DFT results

Zn₂SSe (space group R3m); LDA; volume: 20.5 Å³ per atom
LaAgO2 (space group P63/mmc), (11-20) surface, 3.8 Å film; MACE-MPA-0+D3(BJ) (machine-learned potential); surface energy: 0.86 J/m²
Sc2YAl2N5 (space group R-3m), C substituting for N (next to 3 Al and 3 Sc), 20% C; r2SCAN (remark: doubtful: the moment doesn't fit the electron count, so bands are partly filled on this k-mesh); net spin moment of the cell: 0.710 μB; largest spin moment on one atom: 0.329 μB
β-germanium nitride(0001) surface, film thickness 4.7 Å; PBE+D3(BJ) (remark: doubtful: it includes the strain energy of another functional's geometry); surface energy: 2.24 J/m²
Hf₂GeSiO₈ (space group I-4m2), neutral oxygen vacancy (next to 1 Ge), supercell size: 36 atoms, reference: pure elements; PBE (remark: doubtful: it includes the strain energy of another functional's geometry); defect formation energy: 3.23 eV
AgP2BiSe6 (space group R-3), sheet, 1 layer; PBE+D3(BJ) (remark: doubtful); electron affinity: 4.16 eV
Fe₂PtPd(110) surface (space group Pmmm), film thickness 6.5 Å; vdW-DF; work function: 4.85 eV
HfTiO₄ (hafnium titanate) (space group I-4m2), (100) facet, film thickness 5.8 Å; PBEsol; calculated band gap: 2.54 eV [lab value: HfTiO4 (orthorhombic, Pbcn): optical gap 3.42 eV (film, as deposited, indirect allowed transition, XPS Hf:Ti 0.48:0.52, optical absorption)]
WHfSTe₃, 2D sheet; r2SCAN; calculated gap between filled and empty levels: 0.000 eV
Li₈Se₃S (space group Pm-3m); PBEsol; bulk modulus: 37 GPa
ZnCr₂S₄ (zinc thiochromite) (space group I4₁/amd), phosphorus dopant on a sulfur site, 1 of 16 replaced; r2SCAN; net spin moment of the cell: 23 μB; largest spin moment on one atom: 2.771 μB
B1 tin carbide(001) surface, film thickness 7.1 Å; PBEsol; work function: 4.41 eV
Si (silicon), (111) facet, H-capped slab of thickness 15.8 Å; r2SCAN; ionization potential: 4.90 eV
HfZr₂S₆, 2D sheet; PBEsol; ionization potential: 6.34 eV
ScSnSbTe4 (space group R3m), sheet, 1 layer; HSEsol (remark: doubtful); electron affinity: 3.82 eV
La2PtZnGe2 (space group P-6m2), neutral Pt vacancy, 24-atom cell, from the pure elements; PBEsol; defect formation energy: 2.31 eV
ZnTe (space group I-4m2), neutral Zn vacancy, under -1.2% of biaxial strain in the (001) plane, 32-atom cell; PBE; mean outward shift of the defect site's first shell of neighbours: -0.183 Å; largest shift of a host atom: 0.184 Å
wurtzite gallium arsenide; GLLB-SC; calculated band gap: 0.86 eV [lab value: GaAs (phase not stated): band gap 1.42 eV (approximate, undoped)]
cubic potassium borohydride(110) surface (space group F-43m), film thickness 4.7 Å; PBE; ionization potential: 6.73 eV
WSO₂ (space group P4/mmm); PET-OMAD-S (machine-learned potential) (remark: doubtful: the cell and its end members may not have kept one structure); energy of mixing from WO3 and WS3 in the Pm-3m structure: 4.297 meV/atom
RuNi(100) surface (space group C2/m), film thickness 12.5 Å; LDA; density of states within about 0.2 eV of the Fermi level: 1.289 states/eV per atom
Ti₂NbAl₉ (space group P-1), neutral aluminum vacancy (site 2 of 4), cell size N_atoms = 24; r2SCAN; mean outward shift of the defect site's first shell of neighbours: -0.031 Å; largest shift of a host atom: 0.094 Å
In6Se5S (space group Cm), sheet, 1 layer; PBE+D3(BJ); cleavage energy: 0.30 J/m²
Cd₂Zn₃S₄Te(11-20) surface (space group R3m), film thickness 6.1 Å; PBE; electron affinity: 3.85 eV
RbReO₄ (rubidium perrhenate) (space group C2/c), technetium dopant on a rhenium site, 1 of 4 replaced; rev-vdW-DF2; substitution energy: 1.52 eV
Cu2Al3 (space group P-3m1), (0001) surface, 20.2 Å film; PBE; mean distance to the nearest neighbour: 2.497 Å; distance between the film's outermost nuclei: 18.80 Å; shortest distance between two atoms: 2.439 Å
Sn₂Si₂S₂TeSe₅, 2D sheet; PBE (remark: doubtful: it includes the strain energy of another functional's geometry); energy of mixing from SnSiSSe3 and SnSiSTe3 as such sheets: 15.01 meV/atom
Cd₃Se₂Te (space group P3m1), arsenic dopant on a selenium site (site 1 of 2), 1 of 18 replaced; LDA; substitution energy: 1.63 eV
K2AgSbCl6 (space group Fm-3m); r2SCAN; energy of formation: -1.42 eV per atom
LiHS (space group Pmc21), neutral H vacancy (site 1 of 2), 24-atom cell; PBEsol; net spin moment of the cell: 0.996 μB; largest spin moment on one atom: 0.349 μB
CSi₃(11-20) surface (space group R3m), film thickness 6.8 Å; r2SCAN; surface energy: 1.08 J/m²
NbAs (niobium arsenide) (space group I4₁md), (100) facet, film thickness 6.9 Å; PBE; mean distance to the nearest neighbour: 2.564 Å; distance between the film's outermost nuclei: 5.628 Å; shortest distance between two atoms: 2.482 Å